Computed values

the Sn-O hydrolysis step in acidic wet etching of SnO2 (modeled by the Sn(OH)F2-OSn(OH)3 cluster) with aqueous H3O⁺ (3 more waters included explicitly, 1 mol dm⁻³ etchant, proceeds by hydrolysis) was studied in r2SCAN-D4/SMD//B3LYP-D4 (remark: this method missed its lab check; the change with temperature is unreliable; the metal has fewer neighbors than in many solids, so may react far more easily than its film; the metal may hold too few waters; ωB97M-V's barriers on metals are below measured ones; forms with a further bridge, which can be much lower, were left out), where its log10 of the Eyring rate per bond in s⁻¹ (80 °C, 1 mol/L of etchant) equals 3.5 and its log10 of the Eyring rate per bond in s⁻¹ (160 °C, 1 mol/L of etchant) equals 5.1.
Within r2SCAN-D4/SMD//B3LYP-D4, Si–H oxidation in Si(SiH3)2(OH)–H (Si cluster model) by H2O2(aq) (with 3 extra water molecules treated explicitly, 1 mol L⁻¹ etchant, oxidation via a multistep mechanism) (remark: this method missed its lab check; the change with temperature is unreliable) is found to have a log10 of the Eyring rate per bond in s⁻¹ (80 °C, 1 mol/L of etchant) of 0.6.
Ge–H cleavage of GeF3-H by F⁻ (in water) (3 additional explicit water molecules, 1 M etchant, associative mechanism) was studied in r2SCAN-D4/SMD//B3LYP-D4 (remark: this method missed its lab check; ωB97M-V's barriers for Ge and SiGe are far above those from measured etch rates), where its log10 of the Eyring rate per bond in s⁻¹ (25 °C, 1 mol/L of etchant) equals -1.4.
the aqueous cleavage of the Si-N bond of Si(SiH3)2(NH2)-NHSiH3 (a cluster model of silicon-rich nitride) by HF with H3O⁺ (3 further explicit waters, etchant at 1 mol/L, its parts already together, associative path) was studied in PBE0-D3(BJ)/SMD//B3LYP-D4 (remark: this method missed its lab check; the change with temperature is unreliable; probably overstates the barrier, as another protonated group would leave first; rough, as its top isn't a saddle; ωB97M-V's Si-N barriers are far below those from measured etch rates), where its log10 of the Eyring rate per bond in s⁻¹ (80 °C, 1 mol/L of preassociated etchant) equals 9.5.
Within r2SCAN-D4/SMD//B3LYP-D4, the aqueous cleavage of the Si-O bond of SiF3-OSi(CH3)3 (a cluster model of a silylated oxide or low-k film) by water (associative route in pure H₂O, 3 explicit waters in addition to the reactants) (remark: this method missed its lab check; the change with temperature is unreliable) is found to have a log10 of the Eyring rate per bond in s⁻¹ (80 °C, in pure water) of 5.8 and a log10 of the Eyring rate per bond in s⁻¹ (160 °C, in pure water) of 5.5.
the aqueous cleavage of the In-O bond of InCl2(H2O)-OIn(OH)2(H2O) (a cluster model of In2O3) by acid hydrolysis with H3O⁺ (3 further explicit waters, etchant at 1 mol/L, hydrolysis) was studied in ωB97M-V/C-PCM//B3LYP-D4 (remark: this method missed its lab check; the change with temperature is unreliable; the metal has fewer neighbors than in many solids, so may react far more easily than its film; the metal may hold too few waters; ωB97M-V's barriers on metals are below measured ones; forms with a further bridge, which can be much lower, were left out), where its log10 of the Eyring rate per bond in s⁻¹ (80 °C, 1 mol/L of etchant) equals 4.0 and its log10 of the Eyring rate per bond in s⁻¹ (160 °C, 1 mol/L of etchant) equals 5.5.
Within ωB97M-V/C-PCM//B3LYP-D4, the aqueous cleavage of the Ge-Ge bond of Ge(OH)-Ge at a corner of a ten-atom cage cut from germanium and capped with H, as on a (111) face (a cluster model of germanium) by HF (3 additional explicit water molecules, 1 M etchant, associative mechanism) (remark: this method missed its lab check; the change with temperature is unreliable; rough, as its top isn't a saddle; ωB97M-V's barriers for Ge and SiGe are far above those from measured etch rates) is found to have a log10 of the Eyring rate per bond in s⁻¹ (80 °C, 1 mol/L of etchant) of -9.1.
the aqueous oxidation of the Si-Ge bond of Si(OH)F2-GeH3 (a cluster model of SiGe) by H2O2 (3 further explicit waters, etchant at 1 mol/L, multistep oxidation) was studied in PBE0-D3(BJ)/SMD//B3LYP-D4 (remark: this method missed its lab check; the change with temperature is unreliable; ωB97M-V's barriers for Ge and SiGe are far above those from measured etch rates), where its log10 of the Eyring rate per bond in s⁻¹ (80 °C, 1 mol/L of etchant) equals 3.1.
the aqueous cleavage of the Ge-Ge bond of Ge(OH)3-GeH3 (a cluster model of germanium) by NH2O⁻ (3 further explicit waters, etchant at 1 mol/L, associative path) was studied in PBE0-D3(BJ)/SMD//B3LYP-D4 (remark: this method missed its lab check; the change with temperature is unreliable; ωB97M-V's barriers for Ge and SiGe are far above those from measured etch rates), where its log10 of the Eyring rate per bond in s⁻¹ (80 °C, 1 mol/L of etchant) equals 0.0.
Within LC-ωPBE-D3(BJ)/SMD//B3LYP-D4, Si(CH3)(OH)2–OSiH3 + HF (aqueous Si–O cleavage, low-k organosilicate cluster model) (6 additional explicit water molecules, 1 M etchant, associative mechanism) (remark: this method missed its lab check; the change with temperature is unreliable) is found to have a log10 of the Eyring rate per bond in s⁻¹ (80 °C, 1 mol/L of etchant) of 1.5.
the aqueous cleavage of the In-As bond of In(OH)2(H2O)-AsH2 (a cluster model of InAs) by acid hydrolysis with H3O⁺ (1 further explicit water, etchant at 1 mol/L, hydrolysis) was studied in ωB97M-V/C-PCM//B3LYP-D4 (remark: this method missed its lab check; the change with temperature is unreliable; the metal has fewer neighbors than in many solids, so may react far more easily than its film; the metal may hold too few waters; with so few waters the barrier may be far off; ωB97M-V's barriers on metals are below measured ones), where its log10 of the Eyring rate per bond in s⁻¹ (80 °C, 1 mol/L of etchant) equals -8.7 and its log10 of the Eyring rate per bond in s⁻¹ (160 °C, 1 mol/L of etchant) equals -5.3.
Within r2SCAN-D4/SMD//B3LYP-D4, Ge-Si bond breaking by H2O, with assistance from H3PO4, in the water-solvated GeH(OH)2-SiH3 cluster model of SiGe (3 additional explicit water molecules, 1 M etchant, direct pathway without adduct formation) (remark: this method missed its lab check; the change with temperature is unreliable; ωB97M-V's barriers for Ge and SiGe are far above those from measured etch rates) is found to have a log10 of the Eyring rate per bond in s⁻¹ (80 °C, 1 mol/L of etchant) of -11.1 and a log10 of the Eyring rate per bond in s⁻¹ (160 °C, 1 mol/L of etchant) of -8.5.
Within PBE0-D3(BJ)/SMD//B3LYP-D4, the aqueous cleavage of the Si-O bond of Si-OH at a corner of the cube Si8O12, whose other corners bear H (a cluster model of SiO2) by water (helped by H3PO4) (3 additional explicit water molecules, 1 M etchant, associative mechanism) (remark: this method missed its lab check; the change with temperature is unreliable) is found to have a log10 of the Eyring rate per bond in s⁻¹ (80 °C, 1 mol/L of etchant) of -0.8 and a log10 of the Eyring rate per bond in s⁻¹ (160 °C, 1 mol/L of etchant) of -0.4.
the aqueous cleavage of the Si-O bond of Si(OH)2-O in the ring Si(OH)2O(SiH2O)2 (a cluster model of strained SiO2) by two HF (3 more waters included explicitly, 1 mol dm⁻³ etchant with its components already associated, proceeds associatively) was studied in LC-ωPBE-D3(BJ)/SMD//B3LYP-D4 (remark: this method missed its lab check; the change with temperature is unreliable), where its log10 of the Eyring rate per bond in s⁻¹ (80 °C, 1 mol/L of preassociated etchant) equals 3.1.
Within PBE0-D3(BJ)/SMD//B3LYP-D4, Sn–O bond cleavage in Sn(OH)3-OSn(OH)3 (a cluster model of SnO2) by F⁻ in aqueous solution (3 extra explicit H2O, [etchant] = 1 M, incoming ligand coordinates to the metal first) (remark: this method missed its lab check; the change with temperature is unreliable; the metal has fewer neighbors than in many solids, so may react far more easily than its film; the metal may hold too few waters; ωB97M-V's barriers on metals are below measured ones; forms with a further bridge, which can be much lower, were left out) is found to have a log10 of the Eyring rate per bond in s⁻¹ (80 °C, 1 mol/L of etchant) of 6.4.
Within PBE0-D3(BJ)/SMD//B3LYP-D4, Si–Ge bond oxidation by peracetic acid in water (Si(OH)F2–GeH3 cluster model of SiGe) (with 3 extra water molecules treated explicitly, 1 mol L⁻¹ etchant, oxidation via a multistep mechanism) (remark: this method missed its lab check; the change with temperature is unreliable; ωB97M-V's barriers for Ge and SiGe are far above those from measured etch rates) is found to have a log10 of the Eyring rate per bond in s⁻¹ (80 °C, 1 mol/L of etchant) of 4.0.
Within ωB97M-V/C-PCM//B3LYP-D4, Si–N bond cleavage by F⁻ in the silicon nitride cluster model Si(OH)3-NHSiH3 in aqueous solution (6 additional explicit water molecules, 1 M etchant, associative mechanism) (remark: this method missed its lab check; the change with temperature is unreliable; ωB97M-V's Si-N barriers are far below those from measured etch rates) is found to have a log10 of the Eyring rate per bond in s⁻¹ (80 °C, 1 mol/L of etchant) of 4.1.
the aqueous cleavage of the Ge-Si bond of GeH2-Si on an edge of a ten-atom cage cut from silicon and capped with H, as on a (100) face, with Si elsewhere (a cluster model of SiGe) by water (3 further explicit waters, in pure water, direct path with no adduct) was studied in LC-ωPBE-D3(BJ)/SMD//B3LYP-D4 (remark: this method missed its lab check; the change with temperature is unreliable; rough, as its top isn't a saddle; ωB97M-V's barriers for Ge and SiGe are far above those from measured etch rates), where its log10 of the Eyring rate per bond in s⁻¹ (80 °C, in pure water) equals -17.1 and its log10 of the Eyring rate per bond in s⁻¹ (160 °C, in pure water) equals -13.0.
Within LC-ωPBE-D3(BJ)/SMD//B3LYP-D4, NH3-assisted hydrolysis of the Si–N bond in the silicon nitride cluster model Si(NHSiH3)(NH2)2-NH2 in aqueous solution (3 additional explicit water molecules, 1 M etchant, associative mechanism) (remark: this method missed its lab check; the change with temperature is unreliable; ωB97M-V's Si-N barriers are far below those from measured etch rates) is found to have a log10 of the Eyring rate per bond in s⁻¹ (80 °C, 1 mol/L of etchant) of 1.3.
the rupture of the Si–N linkage upon NH2O⁻ attack on Si(NH2)2F–NHSiH3 (a molecular model of silicon nitride) in aqueous media (3 additional explicit water molecules, 1 M etchant, associative mechanism) was studied in ωB97M-V/SMD//B3LYP-D4 (remark: this method missed its lab check; ωB97M-V's Si-N barriers are far below those from measured etch rates), where its log10 of the Eyring rate per bond in s⁻¹ (25 °C, 1 mol/L of etchant) equals 2.0 and its log10 of the second-order Eyring rate constant per bond in L mol⁻¹ s⁻¹ (25 °C, dilute limit) equals 4.9.
Within ωB97M-V/C-PCM//B3LYP-D4, Ge-Ge scission by HF2⁻(aq) (Ge model cluster: Ge(OH)3-GeH3) (3 additional explicit water molecules, 1 M etchant, associative mechanism) (remark: this method missed its lab check; the change with temperature is unreliable; ωB97M-V's barriers for Ge and SiGe are far above those from measured etch rates) is found to have a log10 of the Eyring rate per bond in s⁻¹ (80 °C, 1 mol/L of etchant) of -7.0.
the reaction in which HF2⁻ cleaves the Hf–N bond of HfF3-NH2, a model fragment of an oxidised hafnium nitride surface, in an aqueous medium (3 extra explicit H2O, [etchant] = 1 M, incoming ligand coordinates to the metal first) was studied in DLPNO-CCSD(T)/CBS//B3LYP-D4 plus ωB97M-V/SMD solvation (remark: this method missed its lab check; the change with temperature is unreliable; the metal has fewer neighbors than in many solids, so may react far more easily than its film; the metal may hold too few waters; ωB97M-V's barriers on metals are below measured ones), where its log10 of the Eyring rate per bond in s⁻¹ (80 °C, 1 mol/L of etchant) equals 4.9.
Ge-Ge bond cleavage by F⁻ in the germanium cluster model GeH2(GeH3)-GeH3 in water (4 additional explicit water molecules, 1 M etchant, direct pathway without adduct formation) was studied in r2SCAN-D4/SMD//B3LYP-D4 (remark: this method missed its lab check; the change with temperature is unreliable; ωB97M-V's barriers for Ge and SiGe are far above those from measured etch rates), where its log10 of the Eyring rate per bond in s⁻¹ (80 °C, 1 mol/L of etchant) equals -10.0.
Within ωB97M-V/C-PCM//B3LYP-D4, the Ge-O bond cleavage of GeH3-OH by aqueous OH⁻ (3 additional explicit water molecules, 1 M etchant, associative mechanism) (remark: this method missed its lab check; the change with temperature is unreliable) is found to have a log10 of the Eyring rate per bond in s⁻¹ (80 °C, 1 mol/L of etchant) of 6.8.